Calculated properties

* an S vacancy with added 2 H near the interface of amorphous HfO2 on monolayer MoS2, 1.5 Å into the monolayer MoS2 from interface 1: HSE06+D3(BJ) (remark: one site in one model; the passivant doesn't stay bonded at the defect; its depth differs with its charge; not checked against measurements) binding energy (positive if bound) relative to 2 separate atoms of interstitial H 0.2 Å into the amorphous HfO2 (Fermi level at the VBM of monolayer MoS2) -0.58 eV, binding energy (positive if bound) relative to 2 separate atoms of interstitial H 0.2 Å into the amorphous HfO2 (Fermi level at mid-gap of monolayer MoS2) -0.40 eV